Calculated properties

Rh(CH2CHCH2)2* + H* -> Rh(CH2CHCH2)* + CH3CHCH2* on Rh (100)
functional: r²SCAN+rVV10//rev-vdW-DF2
remark: this method puts whole depositions too far uphill
ΔE of reaction with adsorbates at infinite separation: 0.51 eV

reaction Ti(N(CH3)2)3(Cp)* → Ti(N(CH3)2)2(Cp)* + N(CH3)2* on N/Ti-terminated TiN(100)
functional: rev-vdW-DF2
remark: this method puts whole depositions too far uphill
ΔE of reaction with adsorbates at infinite separation: -1.44 eV

reaction MoH* + H* → Mo* + H2* on Mo/Si-terminated tetragonal MoSi2(110)
functional: rev-vdW-DF2
remark: this method puts whole depositions too far uphill
ΔE of reaction with adsorbates at infinite separation: 0.17 eV

AlH3I* → AlH3* + I* on η2-CuAl(001) (Al/Cu-terminated, axis convention b < c < a)
functional: RPBE//rev-vdW-DF2
remark: this method puts whole depositions too far uphill
ΔE of reaction with adsorbates at infinite separation: 0.12 eV

the reaction Mo(NH3)(PF3)3* → Mo(NH2)(PF3)3* + H* on Mo/N-terminated β-Mo2N(001)
functional: r²SCAN+rVV10//rev-vdW-DF2
remark: this method puts whole depositions too far uphill
ΔE of reaction with adsorbates at infinite separation: -1.28 eV

Ge(100)-(2×1) passivated with one H per dimer atom (two per dimer), etch step (*Ge)GeF3 + F(g) → *Ge• + GeF4(g) (F• breaking the last Ge-Ge back bond; once the site has reacted with 2 HF), 1.28 nm² cell
functional: RPBE//r²SCAN+rVV10
remark: not checked against measurements
ΔEr from isolated reactants to desorbed products: -3.27 eV

Si(110), with one H on each top Si atom, etch step (*Si)Si(OH)3 + H2O(g) → *SiH + Si(OH)4(g) (H2O breaking the last Si-Si back bond; once the site has reacted with 2 H2O), 1.25 nm² cell
functional: HSE06-D3(BJ)//r²SCAN+rVV10 with a ωB97M-V cluster correction
remark: not checked against measurements; may include the relief of strain in an etched pit
relative energy of the separated products (separated reactants = 0): -2.47 eV
adsorbed product complex energy with respect to the isolated reactants: -2.87 eV
desorption energy of the gas-phase product: 0.41 eV

AlH(CH3)2* → AlH(CH3)* + CH3* on Al-terminated RuAl(100) with 11.2 CO nm⁻² preadsorbed, 1.07 nm² cell
functional: RPBE//rev-vdW-DF2
remark: this method puts whole depositions too far uphill; an adsorbed state may be short-lived; the layer rearranges into a higher form than its reference, and a lower one may exist
ΔE of reaction with adsorbates at infinite separation: 2.38 eV

the reaction HCl* → Cl* + H* on Si-terminated NiSi2(111) precovered with 10.4 Si per nm², 1.15 nm² cell
functional: rev-vdW-DF2
remark: not checked against measurements
ΔE of reaction with adsorbates at infinite separation: -1.61 eV

the reaction Al(C2H5)I* → Al(C2H5)* + I* on Al-terminated D023-ZrAl3(110)
functional: RPBE//rev-vdW-DF2
remark: this method puts whole depositions too far uphill
ΔE of reaction with adsorbates at infinite separation: -0.22 eV

amorphous SiO2 with 4.1 F per nm², ligand transfer F* + Ga(NMe2)3 → NMe2* + GaF(NMe2)2, which hands NMe2 to a top Si atom (originally bonded to 3 O and 1 F), 1.45 nm² cell
functional: ωB97M-V//r²SCAN+rVV10
remark: not checked against measurements; one patch of a glass that a learned potential made; other bonds change too; the surface is metastable, as it has a lower form
ΔEr from isolated reactants to desorbed products: -0.03 eV
final-state energy before desorption, relative to the separated reactants: -1.05 eV
product desorption energy: 1.02 eV

Si2H6* + I* ⟶ SiH3SiH2* + HI* on the mixed Sc-Si termination of ScSi(010) with axes c < a < b
functional: rev-vdW-DF2
remark: not checked against measurements
ΔE of reaction with adsorbates at infinite separation: 2.06 eV

Ni(111) with 4.8 Br/nm² on the terrace, etch step *NiBr + *Br → NiBr2(g) (the Ni is an adatom, and takes Br from the terrace), 0.83 nm² cell
functional: r²SCAN+rVV10
remark: not checked against measurements; another form of the site takes a further ligand with no barrier
surface reaction energy before product desorption: -0.43 eV

surface reaction HCHO_ads → CH2_ads + O_ads on Ru(0001) with 2.0 × 10¹⁴ cm⁻² of preadsorbed CH2CHCHCH2, 1.02 nm² cell
functional: optB88-vdW//rev-vdW-DF2
remark: not checked against measurements
ΔE of reaction with adsorbates at infinite separation: -0.88 eV

reaction Cu(Me-amd)* → Cu(CH3NC(CH2)NCH3)* + H* on Al/Cu-terminated θ-CuAl2(101), Me-amd: N,N'-dimethylacetamidinate
functional: RPBE//rev-vdW-DF2
remark: this method puts whole depositions too far uphill
ΔE of reaction with adsorbates at infinite separation: 0.91 eV

chlorine-assisted abstraction N2H4* + Cl* → NH2NH* + HCl* on Mo(321) precovered with 7.2 Cl per nm², 1.11 nm² cell
functional: RPBE//rev-vdW-DF2
remark: not checked against measurements
ΔE of reaction with adsorbates at infinite separation: 1.28 eV